Within r2SCAN with HSE06 band edges, a P vacancy defect in BaGe2P2 in P42mc, tetragonal is found to have an emission width at 300 K (electron capture at charge +1) of 0.25 eV.